antiperovskite Yb₃SnO by PBEsol -> f-electron excitation energy to the unoccupied bands in the Hubbard-I approximation 0.6 eV
Na3SmBr6 [R-3] by PBEsol -> f-electron excitation energy to the unoccupied bands in the Hubbard-I approximation 7.5 eV
Gd1 H1 Se1 [P6̄m2] by PBEsol -> f-electron excitation energy to the unoccupied bands in the Hubbard-I approximation 8.9 eV
Bi4 O9 Sm2 [P2₁2₁2] by PBEsol -> f-electron excitation energy to the unoccupied bands in the Hubbard-I approximation 6.3 eV
Eu1 F6 Si1 [R3̄m] by PBEsol -> f-electron excitation energy to the unoccupied bands in the Hubbard-I approximation 4.6 eV
Er2Se2S [Immm] by PBEsol -> f-electron excitation energy to the unoccupied bands in the Hubbard-I approximation 5.9 eV
Tm2TeS2 [Immm] by PBEsol -> f-electron excitation energy to the unoccupied bands in the Hubbard-I approximation 6.0 eV
In1 Se14 Sm6 Tl7 [R3̄] by PBEsol -> f-electron excitation energy to the unoccupied bands in the Hubbard-I approximation 6.5 eV
uranium diarsenide [P4/nmm] by PBEsol -> f-electron excitation energy to the unoccupied bands in the Hubbard-I approximation 3.5 eV
Gd2CBr [R-3m] by PBEsol -> f-electron excitation energy to the unoccupied bands in the Hubbard-I approximation 7.8 eV
Gd1 Y2 Zn3 [P4/mmm] by PBEsol -> f-electron excitation energy to the unoccupied bands in the Hubbard-I approximation 7.5 eV
Ba1 Eu1 F4 [R3̄m] by PBEsol -> f-electron excitation energy to the unoccupied bands in the Hubbard-I approximation 3.3 eV
Cs2EuBr4 [I4/mmm] by PBEsol -> f-electron excitation energy to the unoccupied bands in the Hubbard-I approximation 2.8 eV
Br2 Cs2 I2 Yb1 [I4/mmm] by PBEsol -> f-electron excitation energy to the unoccupied bands in the Hubbard-I approximation 2.5 eV
Ce1 Sb1 Zr1 [P4/nmm] by PBEsol -> f-electron excitation energy to the unoccupied bands in the Hubbard-I approximation 1.7 eV